DFT results

[HSE06] m-hafnium(IV) oxide, Mo-for-Hf substitution, charge +1, spin 1/2, about C1 symmetry, nucleus: O with 1 Mo at 1.89 Å and 2 Hf at 2.16 to 2.20 Å, 1.89 Å from the atom with the most spin: ¹⁷O isotropic hyperfine coupling constant = 3.53 MHz, A_dip(¹⁷O) (A∥ = A_iso + 2A_dip) = -7.42 MHz, CQ(¹⁷O) = 3.10 MHz, EFG asymmetry parameter η = 0.66, ∫(ρ↑ − ρ↓) dV over the atom's Voronoi cell = 0.024 electrons, Np↑ − Np↓ in the atom's PAW sphere = 0.001 electrons
[r2SCAN on HSE06 geometries] low quartz (silicon(IV) oxide), Sc-for-Si substitution, charge +1, spin 1, about C1 symmetry, nucleus: O with 2 Si at 1.61 Å, 2.57 Å from the atom with the most spin (remark: a lower, rearranged state exists; in a test radical the isotropic part was over 25% off the all-electron value): ¹⁷O isotropic hyperfine coupling constant = -10.8 MHz, A_dip(¹⁷O) (A∥ = A_iso + 2A_dip) = -3.20 MHz
[r2SCAN on HSE06 geometries] monoclinic zirconium(IV) oxide, Cl-for-O substitution, charge +2, spin 1/2, on the O site with 3 Zr at a mean 2.09 Å, about C1 symmetry, nucleus: O with 3 Zr at 2.06 to 2.15 Å, 2.66 Å from the atom with the most spin (remark: this charge is never the stable one; in a test radical the isotropic part was over 25% off the all-electron value): ¹⁷O isotropic hyperfine coupling constant = -6.92 MHz, A_dip(¹⁷O) (A∥ = A_iso + 2A_dip) = -7.51 MHz
[DD-PBE0 on HSE06 geometries] zircon (ZrSiO4), N-for-O substitution, charge 0, spin 1/2, about Cs symmetry, nucleus: O with 1 Si at 1.63 Å and 2 Zr at 2.13 to 2.29 Å, 2.83 Å from the atom with the most spin, mean of 2 alike: ¹⁷O isotropic hyperfine coupling constant = -7.83 MHz, A_dip(¹⁷O) (A∥ = A_iso + 2A_dip) = -3.73 MHz, ∫(ρ↑ − ρ↓) dV over the atom's Voronoi cell = 0.021 electrons
[HSE06] indium gallium zinc oxide (space group No. 10), defect pair of a W-for-In substitution and a Zn-site vacancy, Ga and Zn ordered in rows, charge +2, spin 1/2, on the In site with 6 O at a mean 2.19 Å, about C1 symmetry, nucleus: O with 2 Ga at 1.86 to 2.18 Å and 2 Zn at 2.01 to 2.02 Å, 2.55 Å from the atom with the most spin (remark: not fully relaxed): ¹⁷O isotropic hyperfine coupling constant = -15.1 MHz, A_dip(¹⁷O) (A∥ = A_iso + 2A_dip) = -14.7 MHz, CQ(¹⁷O) = -2.74 MHz, EFG asymmetry parameter η = 0.26, ∫(ρ↑ − ρ↓) dV over the atom's Voronoi cell = 0.081 electrons, integrated s spin density inside the atomic PAW sphere = 0.003 electrons
[PBEsol on HSE06 geometries] α-Al2O3 (space group R-3c), vacancy of O next to a vacancy of O, charge +1, spin 1/2, about Ci symmetry, nucleus: O with 4 Al at 1.83 to 2.01 Å, 3.57 Å from the atom with the most spin, mean of 2 alike: ¹⁷O isotropic hyperfine coupling constant = -6.77 MHz, A_dip(¹⁷O) (A∥ = A_iso + 2A_dip) = -1.58 MHz, CQ(¹⁷O) = 2.12 MHz, ∫(ρ↑ − ρ↓) dV over the atom's Voronoi cell = 0.016 electrons
[HSE06] cubic yttrium sesquioxide, Y-site vacancy, charge +2, spin 3/2, on the Y site with 6 O at a mean 2.28 Å, about C2 symmetry, nucleus: O with 4 Y at 2.28 to 2.31 Å, 6.05 Å from the atom with the most spin, mean of 2 alike (remark: the state is in doubt; the ground state is unsure): ¹⁷O isotropic hyperfine coupling constant = -1.00 MHz, A_dip(¹⁷O) (A∥ = A_iso + 2A_dip) = -1.02 MHz, CQ(¹⁷O) = 0.94 MHz, EFG asymmetry parameter η = 0.75, ∫(ρ↑ − ρ↓) dV over the atom's Voronoi cell = 0.016 electrons, Np↑ − Np↓ in the atom's PAW sphere = 0.014 electrons
[r2SCAN on HSE06 geometries] ordered Hf0.5Zr0.5O2 (space group No. 7), defect pair of a F-for-O substitution and a H interstitial, polar orthorhombic phase, Hf and Zr in alternate (001) planes, charge -1, spin 1/2, on the O site with 1 Hf and 2 Zr at a mean 2.11 Å, about C1 symmetry, nucleus: O with 2 Zr at 2.06 to 2.17 Å and 1 Hf at 2.11 Å, 3.71 Å from the atom with the most spin (remark: this charge is never the stable one; in a test radical the isotropic part was over 25% off the all-electron value): ¹⁷O isotropic hyperfine coupling constant = -5.30 MHz, A_dip(¹⁷O) (A∥ = A_iso + 2A_dip) = -3.37 MHz
[r2SCAN on HSE06 geometries] c-diindium trioxide, Cr-for-In substitution, charge 0, spin 3/2, on the In site with 6 O at a mean 2.18 Å, about S6 symmetry, nucleus: O with 1 Cr at 2.05 Å and 3 In at 2.16 to 2.23 Å, 2.05 Å from the atom with the most spin, mean of 6 alike (remark: in a test radical the isotropic part was over 25% off the all-electron value): ¹⁷O isotropic hyperfine coupling constant = 0.56 MHz, A_dip(¹⁷O) (A∥ = A_iso + 2A_dip) = 1.01 MHz
[r2SCAN on HSE06 geometries] wurtzite zinc monoxide (space group No. 186), Zn-site vacancy, charge -1, spin 1/2, about Cs symmetry, nucleus: O with 3 Zn at 2.00 to 2.01 Å, with the most spin (remark: in a test radical the isotropic part was over 25% off the all-electron value): ¹⁷O isotropic hyperfine coupling constant = -63.9 MHz, A_dip(¹⁷O) (A∥ = A_iso + 2A_dip) = -76.9 MHz